## RbCuHfTeS2 (space group Cmcm)
r2SCAN+rVV10 results
heat of formation: -1.3 eV/atom

## Al2SbAs (space group P-4m2)
r2SCAN+rVV10 results
heat of formation: -0.4 eV/atom

## C3H10Cl2N2 (space group P21/c)
r2SCAN+rVV10 results
heat of formation: -0.2 eV/atom

## ZnMn3O7·3H2O (space group R-3)
r2SCAN+U+rVV10 results
heat of formation: -1.5 eV/atom

## CsLa2Cl8 (space group Cmmm)
r2SCAN+rVV10 results
heat of formation: -2.5 eV/atom

## BaPa2O6 (space group P-3m1)
r2SCAN results
heat of formation: -3.8 eV/atom

## KCoMn2Br8 (space group P2/m)
r2SCAN+U+rVV10 results
heat of formation: -1.0 eV/atom

## NaAgRhCl6 (space group P-31c)
r2SCAN results
heat of formation: -1.0 eV/atom